Simulation summary

Cd4S3Se (space group Pm, No. 6), neutral selenium-site vacancy (V_Se), periodic cell with 32 atoms | sX-LDA | theoretical width of the largest electronic gap close to EF: 1.776 eV | theoretical energy separation between the highest filled and lowest empty states: 1.776 eV